First-principles data

We ran r2SCAN on HSE06 geometries on the (F_{O} + Al_{La}) complex in hexagonal La2O3 [#164] (charge 0, spin 1/2, on the O site with 6 La at a mean 2.73 Å, about C1 symmetry, nucleus: La with 7 O at 2.33 to 2.74 Å, 6.68 Å from the atom with the most spin) (remark: the cell is far too small for this state; the isotropic part lacks core polarization) and found that its ¹³⁹La isotropic hyperfine coupling constant is 19.3 MHz and its anisotropic HF constant b of ¹³⁹La (defined by A∥ = a + 2b) is -0.38 MHz.